1. La2HfZrN2O4 in C2: DFT-HSE06 calculated energy band gap 3.29 eV
2. cubic NbN in Pm-3m: DFT-PBEsol (remark: without LO-TO splitting) highest optical phonon frequency at Γ 528 cm-1
3. cubic LuSrBaAsO<sub>6</sub> in F-43m: DFT-PBEsol Θ<sub>D</sub> (elastic) 498.4 K
4. orthorhombic MoTi<sub>2</sub>Nb<sub>2</sub>Ta in Cmmm: DFT-PBEsol Θ<sub>D</sub> (elastic) 290.6 K
5. cubic W<sub>3</sub>Ge in Pm-3n, cell parameters taken from Cr<sub>3</sub>Ge: AM05 DOS within ~0.2 eV of E<sub>F</sub> 0.327 states/eV per atom
6. Al3B2P3As2 in R3m: MACE-MPA-0 (machine-learned potential) compression modulus 98 GPa
7. zinc-blende Si<sub>0.5</sub>Ge<sub>0.5</sub>, under biaxial strain of +2% in the (110) plane, other dimensions fixed: DFT (LDA) strain-induced change in total energy 10.48 meV per atom, average in-plane stress (tensile positive) 3.866 GPa
8. hexagonal Sb<sub>2</sub>Te in P-3m1: rev-vdW-DF2 DOS within ~0.2 eV of E<sub>F</sub> 0.067 states/eV per atom
9. ottemannite Sn2S3 in Pnma, -1.5% biaxial strain in the (001) plane, other dimensions held: rVV10 strain-induced change in total energy 3.079 meV per atom, average in-plane stress (tensile positive) -1.396 GPa
10. Sn5GeSi3C in Cm, -3% biaxial strain in the (001) plane: HSE12 average volume per atom 23.7 Å3/atom
11. tetragonal MgCaSF<sub>2</sub> in P4mm: DFT-PBEsol Voigt–Reuss–Hill shear modulus 30.81 GPa, polycrystalline Young's modulus (Hill) 81.10 GPa, elastic tensor component C<sub>11</sub> 144.0 GPa, elastic tensor component C<sub>12</sub> 40.52 GPa, elastic tensor component C<sub>13</sub> 54.61 GPa
12. orthorhombic SbAsS<sub>3</sub> in Pmn2<sub>1</sub>: rVV10 average volume per atom 24.2 Å3/atom